LDA run on In3AlGa4As8 [Pm] (remark: doubtful: the gap is so narrow that the bands may be inverted) finished: CBM effective mass = 0.02 mₑ
PW91 run on Hf2GeSiO8 [I-4, tetragonal], neutral vacancy on the hafnium sublattice (site 2 of 2), calculated in a cell of 24 atoms finished: net μ_spin per cell = 4 μB, largest local spin magnetic moment μ_spin = 0.742 μB